tetragonal NiPt2Hf in P4/mmm, point defect Fe_{Hf}, substitution level 1/8 / r2SCAN+rVV10 / energy of substitution: 2.7 eV
cubic Al2ScLa in Fm-3m, point defect Sc_{La}[0], 64-atom supercell / DFT-HSE06 / near-Fermi-level density of states (DOS, window half-width ≈ 0.4 eV): 0.361 states/eV per atom